When RbTiIO6 [P312, #149] is calculated with r2SCAN with independent particles and G0W0's gap, at 315 nm, the birefringence at 315 nm, if that lies below the direct gap is 0.178 and the refractive index at 315 nm, if that lies below the direct gap is 1.92. When YPd5Al2 [I4/mmm] is calculated with r2SCAN meta-GGA, the net magnetic moment is 0.00 μB/atom. When ZnSiAs2 [P-42c, #112] is calculated with r2SCAN+rVV10, the net magnetic moment is 0.00 μB/atom. When Na5AgSb2S6 [Pm, #6] is calculated with r2SCAN meta-GGA, the calculated least direct gap is 2.44 eV. We ran r2SCAN meta-GGA on PtTi3N2 [P6_3/mmc, #194] and found that its volume is 11.6 Å³/atom. We ran HSE06 hybrid DFT on calcite-type AlBO3 [R-3c, #167] and found that its formation energy is -2.83 eV/atom. When Y2C2S [C2/m] is calculated with GGA-PBEsol, the volume is 16.3 Å³/atom. We ran r2SCAN+rVV10 on KTh2Te6 [Amm2] and found that its density is 6.57 g/cm³, its energy above competing phases is -33 meV/atom, its cohesive energy is 4.49 eV/atom and its states at Fermi level is 0.09 per eV per atom.